Simulation summary

1. As2Se3 [C2/m], Nb on As's site, on the 4i site with 6 Se neighbours at a mean 2.68 Å: DD-RSH-CAM (remark: a charge may not be stable; this method missed its lab check on levels) zero phonon line (hole capture at charge +1) 0.52 eV, relaxation energy (hole capture at charge +1) 0.23 eV, mean phonon energy (hole capture at charge +1) 18 meV, lower bound on the Huang Rhys factor (hole capture at charge +1) 13.1, classical barrier to nonradiative capture (hole capture at charge +1) 0.09 eV, emission peak if radiative (hole capture at charge +1) 0.28 eV